First-principles data

| Crystal | Symmetry | Theory | Magnitude of the valence-band spin splitting [meV] |
|---|---|---|---|
| ordered W0.5Mo0.5Te2 | P-6m2 | r2SCAN + spin-orbit coupling | 570 |